We ran PBEsol ΔSCF on r²SCAN+rVV10 geometries on a C atom (in C8H25HfN4; bonded to 3 H and N; one of 8 alike) of reacted Hf(NMe2)4 (turned into C8H25HfN4 (with H from the slab, on Hf and O)) on amorphous HfO2 with 6.7 OH per nm² (coverage 0.84 per nm²) (remark: not checked against measurements; one small patch, and a learned potential made the glass; other products may be lower) and found that its core-level C 1s binding-energy shift relative to C bonded to 3 H and N in gaseous Hf(NMe2)4, a mean over 8 such atoms is -0.64 eV.
We ran HSE06 ΔSCF on r²SCAN+rVV10 geometries on a C atom (in C10H10LaO3; bonded to H, O and 2 C; one of 2 alike) of the adsorbed product of the step O-La(C5H5)2* + O3 → O-La(C5H5)(C5H5O3)* (earlier: LaCp3 binds at O-H and loses Cp as CpH) on SiO2(101) (α-cristobalite, single SiOH: 4.9 nm⁻²) (surface coverage 0.61 nm⁻²) (remark: not checked against measurements; the product may have lower forms; less sure, as electrons probably drifted into a level that the hole pulls down) and found that its core-level C 1s binding-energy shift (relative to C bonded to H, 2 C and La in gaseous LaCp3) is 1.78 eV.